r2SCAN run on FePtNi₂ (P3m1) finished: density of states within about 0.2 eV of the Fermi level = 0.860 states/eV per atom, mean Fermi velocity = 3.762 10⁵ m/s, spin polarisation near the Fermi level = -61.94 %, largest spin moment on one atom = 3.041 μB
PBE+D3(BJ) run on SbVO4 (P-6m2) finished: density of states within about 0.2 eV of the Fermi level = 0.487 states/eV per atom, spin polarisation near the Fermi level = -29.68 %, largest spin moment on one atom = 0.525 μB
PBE run on ordered Hf₀.₈Zr₀.₂C (I4/mmm), biaxial ε_∥ = -1.5%, (001) plane finished: density of states within about 0.2 eV of the Fermi level = 0.138 states/eV per atom, energy relative to the unstrained cell = 10.67 meV/atom, mean in-plane stress, positive in tension = -9.170 GPa
PBEsol run on WTeSe₆ (R3̄) finished: density of states within about 0.2 eV of the Fermi level = 0.592 states/eV per atom